DFT results

We ran r²SCAN on r²SCAN+rVV10 geometries on a Ti atom (in C6H18N3Ti; bonded to 3 N, and to O of the surface) of the adsorbed product of the step O-H* + Ti(NMe2)4 → O-Ti(NMe2)3* + HNMe2 on OH-covered 4H-SiC (0001) face (one OH per topmost silicon atom) (1.02 nm⁻² coverage) (remark: an idealized termination; the product may have lower forms) and found that its Bader charge on Ti in the ground state is 2.10 e, its Bader charge on Ti in the core-hole state, including the charge of the hole is 1.84 e and its increase in the adsorbate's Bader electron population with the core hole (an overestimate of the charge transfer) is 0.28. When the Ti_Al–C_N center in wurtzite AlN (space group P63mc) (charge 0, atom: Ti with 1 C at 1.90 Å and 3 N at 1.96 Å, part of the defect) is calculated with r2SCAN, the ground-state Bader charge of Ti is 1.89 e. When an extra Ti atom in organosilicate glass (SiCOH) with CH2 as a quarter of its bridges (charge state +3, ground-state site in each structural model, averaged over models) is calculated with r2SCAN (remark: the glass is a bond-switching model), the net atomic charge of Ti from Bader analysis is 2.05 e and the M_tot is 1 μB. When a surface Ti atom (bonded to H and 10 Ti; 0.2 Å below the adsorbate-free surface's top heavy atom) beside reacted acetylacetone (enol) (split into C5H7O (on Ti), O (on Ti) and H (on Ti)) on Ti(0001) (clean surface) (0.84 nm⁻² coverage) is calculated with r²SCAN on r²SCAN+rVV10 geometries (remark: other products may be lower), the Bader charge on Ti in the ground state is 0.04 e and the Bader charge on Ti in the core-hole state, including the charge of the hole is -0.50 e. When a surface Ti atom (bonded to 4 O, and to 2 F of the adsorbate; 1.7 Å below the adsorbate-free surface's top heavy atom) beside reacted NF3 (split into NO (with O from the slab, with no bond to the surface) and 3 × F (on Ti)) on hydroxyl-covered anatase TiO2(001) with a terminal OH density of 4.7 × 10¹⁴ cm⁻² (0.78 nm⁻² coverage) is calculated with r²SCAN on r²SCAN+rVV10 geometries (remark: the real surface's full reconstruction is left out; other products may be lower; less sure, as electrons probably drifted into a level that the hole pulls down), the Bader charge on Ti in the core-hole state, including the charge of the hole is 2.18 e. We ran r2SCAN on a Ti atom (bonded to 5 N at 1.94 to 2.14 Å and 1 O at 2.17 Å; bonded to the added O; 2.2 Å into the electrode from the electrode's other outer plane) at O on N's site (4.3 Å into the electrode from the electrode's outer plane) in a stack of amorphous Al2O3 between TiN(001) electrodes with 5.2 more O per nm² (remark: one small model of the interface; the stack has a lower, rebuilt form) and found that its Bader charge on Ti in the ground state is 1.92 e. When Ti diffusion by exchange with a vacancy in NbN (space group P-6m2) (Nb-site substitutional–vacancy pair, vacancy also on the Nb site) is calculated with r2SCAN, the net atomic charge of Ti from Bader analysis, lowest-energy state is 1.67 e, the m_Ti, lowest-energy state is 0 μB, the ΔV_rel (ground state) is -6.9 Å^3 and the closest Ti-N contact in the lowest-energy structure is 2.18 Å. We ran r²SCAN on r²SCAN+rVV10 geometries on a Ti atom (bonded to 4 F, and to O of the surface) of intact adsorbed TiF4 on Ru(0001)-p(2×2)-O (θ = 1/4, hcp sites) (0.99 nm⁻² coverage) (remark: a bond of the surface opens) and found that its Bader charge on Ti in the ground state is 2.34 e, its Bader charge on Ti in the core-hole state, including the charge of the hole is 2.04 e and its increase in the adsorbate's Bader electron population with the core hole (an overestimate of the charge transfer) is 1.10. When the Ti_Ga–N_O center in monoclinic Ga2O3 (charge 0, on the O site with 3 Ga at 1.84 to 1.94 Å and the Ga site with 6 O at 1.94 to 2.07 Å, atom: Ti with 1 N at 1.80 Å and 5 O at 1.95 to 2.17 Å, part of the defect) is calculated with r2SCAN, the ground-state Bader charge of Ti is 2.23 e. We ran r2SCAN on an extra Ti atom in amorphous SiO2 (charge 0, mean over cells) (remark: a learned potential made the glass; a saddle is unconfirmed) and found that its atoms-in-molecules charge of Ti at the migration TS is 1.38 e, its M_tot at the migration TS is 2 μB, its nearest-neighbour distance of Ti at the migration saddle point is 1.95 Å and its strain energy of the glass at the transition state of migration is 6.94 eV. We ran r2SCAN on the H_i–Ti_Hf center in ordered Hf0.5Zr0.5O2 (space group Pc) (polar orthorhombic phase, Hf and Zr in alternate (001) planes, charge +1, atom: Ti with 7 O at 1.97 to 2.23 Å and 1 H at 2.34 Å, part of the defect) and found that its ground-state Bader charge of Ti is 2.33 e. We ran r2SCAN on Ti on Nb's site in NbSi2 (space group P6222) and found that its q_Bader(Ti) is 1.27 e, its local magnetic moment on Ti is 0 μB, its defect relaxation volume is -1.6 Å^3, its shortest Ti-Si interatomic distance is 2.58 Å and its shortest Ti-Nb interatomic distance is 3.24 Å.